Computed values

## HCOOH* + F* → HCOO* + HF* over Ir(211) at an F precoverage of 12.8 per nm², supercell area of 1.09 nm²
optB88-vdW//rev-vdW-DF2 results
remark: the same calculation in rev-vdW-DF2 missed its lab check on clean surfaces' barriers; the layer rearranges into a higher form than its reference, and a lower one may exist
E_a relative to separately adsorbed reactants: 1.04 eV